Computed values

At the r2SCAN level, Zn(Si) in 3C-silicon carbide (remark: this charge state isn't settled) shows a Bader charge of the Zn atom in charge state 0 of 0.88 e. According to r2SCAN+rVV10, interstitial Zn in wurtzite CdS (space group P63mc) (remark: this charge state isn't settled) has a Bader charge of the Zn atom in charge state +2 of 0.90 e and a Bader charge of the Zn atom in charge state 0 of 0.18 e.